DFT results

* AsNbO4 in P-1, neutral Nb interstitial, 36-atom cell, from the pure elements: SOGGA (remark: doubtful: it includes the strain energy of another functional's geometry) E_f 0.56 eV
* Hg3Zn3Se2Te4 in Pmm2, neutral vacancy on the selenium sublattice (next to 4 Zn), 24-atom supercell, referenced to the pure elements: r²SCAN+D3(BJ)-ATM E_f 3.56 eV
* SrLaRu2Si2 in P4mm, neutral Ru-on-La antisite, 24-atom cell, from the pure elements: LDA (remark: doubtful: it includes the strain energy of another functional's geometry) E_f 4.40 eV
* Ge6SSe3Te2 in P3m1, neutral Te vacancy (site 2 of 2), 36-atom cell, from the pure elements: GGA-PBEsol E_f 2.19 eV
* ordered Cd0.75Zn0.25S in Amm2, neutral vacancy on the sulfur sublattice (next to 2 Cd and 2 Zn), 32-atom supercell, referenced to the pure elements: PET-MAD-S 1.6 (machine-learned potential) E_f 3.37 eV
* ordered Hg0.6Zn0.4Se in Cm, neutral vacancy on the zinc sublattice (site 1 of 2), 30-atom supercell, referenced to the pure elements: GGA-PBEsol (remark: doubtful) E_f 2.61 eV
* Hf3Ti2S2Se8 in P3m1, neutral Hf vacancy (site 3 of 3), 45-atom cell, from the pure elements: rev-vdW-DF2 (remark: doubtful: it includes the strain energy of another functional's geometry) E_f 7.11 eV
* ordered Ga0.125Al0.875P0.5As0.5 in P1, neutral vacancy on the aluminum sublattice (site 6 of 7), 32-atom supercell, referenced to the pure elements: HSE06 (remark: doubtful: it includes the strain energy of another functional's geometry) E_f 4.93 eV
* ordered AlTa0.5Nb0.5O4 in C2, neutral vacancy on the aluminum sublattice (site 1 of 2), 24-atom supercell, referenced to the pure elements: TPSS (remark: doubtful: it includes the strain energy of another functional's geometry) E_f 12.00 eV
* ZrMoSi4C6 in Pmm2, neutral Si vacancy (site 2 of 4), 48-atom cell, from the pure elements: HSE06 (remark: doubtful: it includes the strain energy of another functional's geometry) E_f 6.09 eV
* Ti3MoRuCo in P4mm, neutral vacancy on the titanium sublattice (next to 4 Co, 4 Ru and 6 Ti), 24-atom supercell, referenced to the pure elements: WC (remark: doubtful: it includes the strain energy of another functional's geometry) E_f 4.07 eV
* Zr2AgAl in P4/mmm, neutral Al vacancy, 32-atom cell, from the pure elements: HSE06 (remark: doubtful: it includes the strain energy of another functional's geometry) E_f 3.13 eV